When carbon solute at the Σ3[1-10](111) symmetrical tilt grain boundary in body-centered cubic molybdenum (substituting on the most compressed Mo site, one solute atom per 0.69 nm²) is calculated with DFT-r2SCAN (remark: this method missed its lab check), the segregation energy from an interstitial site in bulk Mo (negative if bound) is -1.14 eV.